Calculated properties

compound & symmetry & functional & remark & result \\
\hline
Pd5GaSe & P4/mmm & rSCAN & doubtful: it includes the strain energy of another functional's geometry & heat of formation -0.39 eV/atom \\
ScPdSn & F-43m & r2SCAN meta-GGA & without LO-TO splitting & maximum zone-center phonon frequency (no LO-TO splitting) 208 cm^-1 \\
Lu2InF7 & Cmmm & DD-r²SCANH & - & theoretical band gap 6.82 eV \\
Na$_3$AuSe$_2$ & R$\bar{3}$c & BLYP & - & electron band mass 0.33 m_0 \\
HfTiNbAu & P4mm & AM05 & doubtful: it includes the strain energy of another functional's geometry & heat of formation -0.28 eV/atom \\
CdZnGeS$_4$ & I$\bar{4}$ & PET-OMat-S+D3(BJ) (machine-learned potential) & - & heat of formation -0.63 eV/atom \\
Al4AsSe3 & I4/mmm & HISS & - & theoretical band gap 0.00 eV \\
Cr$_3$PtN & Pm$\bar{3}$m & r2SCAN meta-GGA & not the ground state; doubtful & mean density of states in a window of roughly ±0.4 eV centred on E$_F$ 1.218 states/eV per atom \\